Sc4CAs (No. 15) / r2SCAN / avg. Bader vol. (Sc): 15.4 Å^3 / avg. Bader vol. (C): 20.1 Å^3 / avg. Bader vol. (As): 34.3 Å^3
C13H14O5 (No. 4) / r²SCAN+rVV10 shifted to the HSE06 gap / direct absorption edge (α = 1 μm⁻¹): 5.44 eV / computed onset–gap separation (E_onset − E_gap): 0.15 eV / direct absorption edge (α = 10 μm⁻¹): 5.88 eV / direct optical absorption coefficient α at λ = 589 nm: 0.00 per μm / ideal solar cell efficiency for a 0.5 μm thick absorber with direct absorption only: 0.0 %
Sc3MgRu4 (No. 166) / r2SCAN / width of the hyperbolic frequency range: 0.00 eV / absorptive part ε_2 of the interband dielectric function averaged from 800 to 2500 nm: 47
YFe4Ni8 (I4/mmm) / r2SCAN / smallest iron–iron separation d_min: 2.34 Å / shortest Fe–Ni distance: 2.39 Å / smallest nickel–nickel separation d_min: 2.42 Å / shortest Y–Ni distance: 2.94 Å